First-principles data

## In2Pd4Ti3 [C2/m]
DFT-r2SCAN results
remark: metallic, and in good metals electrons carry most of the heat
bulk over shear modulus: 4.63
longitudinal sound speed: 4.57 km/s
transverse sound speed: 1.87 km/s
mean sound speed: 2.12 km/s
Debye temperature: 248 K
minimum lattice thermal conductivity: 0.71 W/(m K)

## anapaite (Ca2Fe(PO4)2·4H2O)
r2SCAN+U results
other spins edge below the valence band top: 0.98 eV
other spins edge above the conduction band bottom: 0.33 eV